DFT results

Formula & Symmetry & Case & Theory & Defect formation energy at mid-gap under the most favorable growth conditions [eV] \\
\hline
Ag2TiTe3 & C2/m & interstitial H & the study of a defect (r²SCAN+rVV10, against HSE06's band edges) & 1.45 \\